Simulation summary

1. Im-3m Li(100) on Fd-3m HfW2(100), fit 4: r2SCAN+rVV10 work of separation per unit area 2.56 J/m², shortest interatomic distance across the interface 2.73 Å, Φ(Li) − Φ(HfW2) -1.18 eV
2. P42/mnm SnO2(100) deposited on R-3m KHoS2(10-11): r2SCAN+rVV10 work of separation per unit area 0.692 J/m², shortest interatomic distance across the interface 2.31 Å, interface dipole 1.87 eV